Computed values

formula	space group	case	method	remark	theoretical E<sub>g</sub> [eV]
Mg2Al3GaO8	R-3m	-	r2SCAN	-	5.34
Hg<sub>4</sub>PbSe<sub>5</sub>	Imm2	in the unit cell of PbHg<sub>4</sub>S<sub>5</sub>	GW (G₀W₀@r2SCAN)	doubtful: a control may not isolate what it is meant to, or may not be quite as described	1.15